triclinic Si<sub>6</sub>CSn<sub>4</sub>Ge [P1, no. 1] was studied in DFT-r2SCAN, where its average distance from Sn to its 4 nearest neighbors equals 2.590 Å. Sn2SiN4 [Imma] was studied in DFT-HSE06, where its average distance from Sn to its 4 nearest neighbors equals 2.090 Å. monoclinic ordered Cu<sub>2</sub>Sn<sub>0.5</sub>Si<sub>0.5</sub>Te<sub>3</sub> [Cm, no. 8] was studied in DFT-r2SCAN, where its average distance from Sn to its 4 nearest neighbors equals 2.817 Å and its average distance from Si to its 4 nearest neighbors equals 2.587 Å. orthorhombic ordered SnGe<sub>0.5</sub>Si<sub>1.5</sub>C [Pmm2, no. 25] was studied in DFT-r2SCAN, where its average distance from Sn to its 4 nearest neighbors equals 2.460 Å. triclinic ordered AgSn<sub>0.5</sub>Ge<sub>0.5</sub>SiP<sub>3</sub> [P1, no. 1] was studied in DFT-r2SCAN, where its average distance from Sn to its 4 nearest neighbors equals 2.510 Å. Within DFT-r2SCAN, monoclinic Sn<sub>3</sub>Ge<sub>4</sub> [C2/m, no. 12] is found to have an average distance from Sn to its 4 nearest neighbors of 2.662 Å. SnGeSi2O8 [P1] was studied in DFT-r2SCAN, where its average distance from Sn to its 4 nearest neighbors equals 1.930 Å. Ba4SnGe3O12 [P1] was studied in DFT-r2SCAN, where its average distance from Sn to its 4 nearest neighbors equals 1.985 Å. monoclinic ordered Sn<sub>0.5</sub>Si<sub>0.5</sub>O<sub>2</sub> [Cc, no. 9] was studied in DFT-r2SCAN, where its average distance from Sn to its 4 nearest neighbors equals 1.933 Å. Within DFT-r2SCAN, monoclinic PbSnCd<sub>2</sub>As<sub>2</sub>Sb<sub>2</sub> [C2, no. 5] is found to have an average distance from Sn to its 4 nearest neighbors of 2.735 Å and an average distance from Pb to its 4 nearest neighbors of 2.828 Å. Within DFT-PBEsol, triclinic SnSi<sub>6</sub>Ge<sub>5</sub> [P1, no. 1] is found to have an average distance from Sn to its 4 nearest neighbors of 2.616 Å. Within r2SCAN+D3(BJ), monoclinic SnSeS [Pc, no. 7] is found to have an average distance from Sn to its 4 nearest neighbors of 2.482 Å. Sn3GeSe4S4 [P1] was studied in r2SCAN+D3(BJ), where its average distance from Sn to its 4 nearest neighbors equals 2.491 Å. Within DFT-r2SCAN, monoclinic ordered CdSnP<sub>0.5</sub>Sb<sub>1.5</sub> [C2, no. 5] is found to have an average distance from Sn to its 4 nearest neighbors of 2.762 Å. monoclinic ordered CdSn<sub>0.25</sub>Ge<sub>0.75</sub>As<sub>2</sub> [C2, no. 5] was studied in DFT-r2SCAN, where its average distance from Sn to its 4 nearest neighbors equals 2.605 Å and its average distance from Ge to its 4 nearest neighbors equals 2.455 Å.